Simulation summary

[r²SCAN+rVV10] yttrium monohydride (YH) in No. 131, (1 1 2) facet: work function = 2.79 eV
[r²SCAN] DyMnSi in Pnma, (001) surface: work function = 2.90 eV